{"compound": "reaction NiCl2(g) + H2O(g) → Ni(s) + 1/2 O2(g) + 2 HCl(g)", "method": "CCSD(T) with measured sublimation enthalpies", "enthalpy of reaction at 298 K [eV]": 1.33}